With diffusion Monte Carlo on cohesion (with LDA's fixed nodes, against r2SCAN+rVV10), we obtain for Cs2Ba2O3 [P2_1/c, monoclinic] a DMC correction to E_coh of -0.24 eV per atom. Calculations on SrZrO3 [Pnma, orthorhombic] with G0W0 with spin-orbit coupling yield a theoretical E_gap of 5.92 eV.